transition-state theory on HSE06-D3(BJ)//r2SCAN+rVV10 run on amorphous SiO2 with 4.1 OH/nm², tricarbonyl(1,3-cyclohexadiene)ruthenium adsorbed on a full inhibitor layer of acetic acid (bound by AcOH + OH* → C2H3O2* + H2O; 3.4 per nm²), 1.45 nm² cell (remark: not checked against measurements; one patch of a glass that a learned potential made; the slab has a lower form; with estimated vibrations) finished: Arrhenius activation energy Ea,des for desorption of the intact molecule, T = 250 °C = 0.63 eV, log10 of the rate coefficient for molecular desorption in s⁻¹ at 150 °C = 10.5, log10 of the rate coefficient for molecular desorption in s⁻¹ at 250 °C = 11.9, log10 of the rate coefficient for molecular desorption in s⁻¹ at 350 °C = 12.9